DFT results

Compound & Space group & System & Method & Remark & Result & expt. \\
\hline
orthorhombic MoN$_2$Ti & No. 59 & - & r²SCAN & - & modulus of elasticity in shear 216 GPa; Young's modulus E 532 GPa & - \\
rhombohedral O$_{12}$Sc$_6$V(0001) slab & No. 148 & - & r²SCAN & - & specific surface energy 0.81 J/m^2 & - \\
trigonal Fe$_4$K$_2$O$_7$ & No. 162 & - & r2SCAN+U & - & calculated E$_g$ (direct) 2.42 eV & optical gap 1.44 eV (hexagonal, powder, from absorption edge at 858 nm, UV-visible diffuse reflectance) \\
tetragonal MoN$_4$Ti$_4$ & No. 87 & - & r²SCAN & - & imaginary part of the interband dielectric function averaged over 800–2500 nm 45.8; spectrally averaged (700–1350 nm) volume-normalised absorption of a small nanosphere in water 3.7 μm² per μm³; spectrally averaged (400–700 nm) volume-normalised absorption of a small nanosphere in water 15.4 μm² per μm³ & - \\
ZrTi2O & Cmmm & - & phonons alone in r2SCAN, at 300 K & - & 300 K mean free path of conduction electrons 6.0 nm & - \\
monoclinic Ca$_2$FeNbO$_6$ & No. 14 & - & r2SCAN, with HSE06's ε∞ & - & frequency of the highest optical mode at the Γ point (LO–TO splitting included) 784 cm^-1 & - \\
trigonal Ca$_2$O$_3$V & No. 164 & - & r²SCAN & - & net spin moment 0.00 μB/atom & - \\
Rb3CuTe2 & R-3c & - & Kwant, on bands from HSE06 with spin-orbit coupling & or less & J$_{peak}$ (forward tunnelling) -6 log₁₀ of A/cm² & - \\
orthorhombic O$_3$TiTl$_2$ & No. 62 & - & r²SCAN & - & ρ 7.22 g cm⁻³; formation energy with respect to competing phases -49 meV per atom; cohesive energy (E$_{coh}$) 4.97 eV per atom & - \\
Sc3TiN4 & Cmmm & (010) surface & r²SCAN & - & specific surface energy 1.41 J/m^2 & - \\
cubic Nb$_3$Pd & No. 223 & - & r2SCAN, Reuss's bound at 300 K & - & bulk modulus in the Reuss approximation at T = 300 K from the r2SCAN meta-GGA 190.5 GPa & - \\
tetragonal K$_4$O$_5$Te & No. 79 & - & r²SCAN & - & formation energy per atom -1.60 eV per atom & - \\
pyrochlore calcium pyrotantalate & - & - & Boltzmann equation in r2SCAN & - & ratio of coherence conductivity κ$_c$ to total lattice thermal conductivity κ$_L$ at 300 K (BTE with the r2SCAN functional) 20.00 %; highest-to-lowest directional ratio of lattice thermal conductivity κ$_l$ at 300 K obtained by solving the BTE with r2SCAN force constants 1.00; lowest directional κ$_L$ at 300 K (r2SCAN) 3.29 W/m-K; average phonon linewidth-to-frequency ratio at 300 K from the Boltzmann transport equation with r2SCAN 3.70 %; direction-averaged lattice contribution to the thermal conductivity at 300 K from Boltzmann transport theory at the r2SCAN level 3.29 W/m-K & - \\
trigonal BaMnO$_6$Te & No. 149 & - & r²SCAN & - & highest longitudinal piezoelectric charge constant 3.6 pC/N; largest e$_{33}$ over all crystal orientations 0.33 C/m²; max. clamped-film piezoelectric constant e31,f 0.51 C/m²; hydrostatic charge constant (d$_h$) 0.0 pC/N; largest shear piezoelectric strain constant 8.2 pC/N & - \\
tetragonal Cu$_2$MgSe$_4$Si & No. 121 & - & r²SCAN & - & κ$_{ph}$,a (300 K, r2SCAN BTE) 4.96 W/m-K; b-axis lattice thermal conductivity at 300 K from the Boltzmann transport equation with r2SCAN 4.96 W/m-K; κ$_L$ along c at 300 K (r2SCAN-BTE) 4.07 W/m-K; phonon mean free path at 50% cumulative lattice thermal conductivity at 300 K (BTE, r2SCAN) 128.7 nm; average LTC at 300 K excluding isotope scattering, from r2SCAN Boltzmann transport calculations 4.74 W/m-K; proportion of heat-carrying phonon scattering due to four-phonon interactions in an r2SCAN BTE calculation at 300 K 16.2 % & - \\
Mg2Si & Fm-3m & - & PBEsol, with HSE06's band energies & - & percentage of n-type resistivity due to acoustic-phonon scattering, rounded to the nearest 5% 5 %; τ$_m$ (electrons) 96 fs; μ$_e$ (best axis, full e–ph matrix elements) 610 cm2/V·s; abs(S) at n$_e$ = 10¹⁸ cm⁻³ (same model) 370 μV K⁻¹; conduction-band density-of-states mass from the HSE06 band structure 0.59 mₑ; electron mobility weighted by the density-of-states effective mass to the power 3/2 270 cm2/V·s & - \\